With r2SCAN, we obtain for cubic Na-Bi compound NaBi3 in Pm-3m, no. 221 (remark: doubtful) a mean carrier speed at the Fermi energy of 8.954 10⁵ m/s.
With PBE, we obtain for hexagonal Co-Cd compound CoCd in P-6m2, no. 187 (remark: doubtful: it includes the strain energy of another functional's geometry) a heat of formation of 0.5 eV per atom.